Computed values

A Hf–Li defect pair (Hf_Al–Li_Al) in wurtzite AlN (P6₃mc, No. 186) (charge +1, spin 1, about Cs symmetry, nucleus: N with 2 Al at 1.85 Å, 1 Li at 1.98 Å and 1 Hf at 1.99 Å, 3.22 Å from the atom with the most spin) was studied in DFT-HSE06, where its ¹⁴N isotropic hyperfine coupling constant equals 3.05 MHz, its ¹⁴N anisotropic hyperfine constant b (A∥ = a + 2b) equals 1.27 MHz, its ¹⁴N nuclear quadrupole coupling constant equals -1.09 MHz, its asymmetry parameter of the electric-field-gradient (EFG) tensor equals 0.06, its Voronoi spin population of the atom equals 0.061 electrons and its atomic s spin population ρs (PAW sphere) equals 0.003 electrons.